1. palladium diarsenide, (001) thin film, around 9 Å in thickness: PBEsol DOS within ~0.2 eV of E_F 0.452 states/eV per atom
2. TiNiCu (110) in I4mm, no. 107, 11.1 Å thick film: MACE-MPA-0 (machine-learned potential) surface energy per unit area 1.70 J m⁻²
3. TiCrH (110) in Amm2, no. 38, 5.0 Å thick film: PBE (remark: doubtful) E_vac − E_F 3.56 eV
4. GaAl2 in C2/m, (100) surface, 21.1 Å film: PBE E_vac − E_F 3.89 eV
5. Pb5S3Se2 in R-3m, no. 166: PBEsol calculated band gap 0.18 eV
6. GeMg2Se3 (11-20) in P-3m1, no. 164, 3.9 Å thick film: rev-vdW-DF2 calculated band gap 2.05 eV
7. Li2Zn2PAs in R3m, no. 160, neutral v_Li defect (10-fold site), +1.2% equibiaxial strain in (0001) ∥ cubic {111}, supercell size: 24 atoms: LDA+U (remark: doubtful) net μ_spin per cell 0.002 μ_B, highest spin magnetic moment among all atomic sites 0.000 μ_B
8. ScGaN2 in P4/mmm: PBE (remark: doubtful) DOS within ~0.4 eV of E_F 0.041 states/eV per atom
9. Pb2SeS in P4/mmm, no. 123: SevenNet-0 (machine-learned potential) maximum phonon frequency at Γ (simulation cell) 69.31 cm^-1, formation energy referenced to the Fm-3m phases of PbS and PbSe 10.97 meV per atom
10. MoSSe in Cm, no. 8, isolated sheet, layer count 1: r2SCAN+D3(BJ) m_e* 0.50 m_e
11. Mn2SSe in R-3m, no. 166: PBE highest spin magnetic moment among all atomic sites 4.400 μ_B
12. LiSc (110) in P4/mmm, no. 123, 12.5 Å thick film: AM05 DOS within ~0.2 eV of E_F 1.442 states/eV per atom
13. Y2AlGaO6 in R-3, no. 148: HSE06 calculated band gap 6.73 eV
14. InGaPSb in Pm, no. 6: SevenNet-0 (machine-learned potential) heat of formation -0.17 eV atom⁻¹
15. Na2SiO3 in Cmc21, Zn substituting for Na, 12.5% Zn: PBEsol unit-cell edge length a 10.45 angstrom, b-axis length 6.102 angstrom, c 4.877 angstrom, mean distance between the dopant and its 5 nearest neighbours 2.381 angstrom, change in average atomic volume 0.295 %
16. gallium selenide, isolated sheet: HSE06 calculated band gap 2.75 eV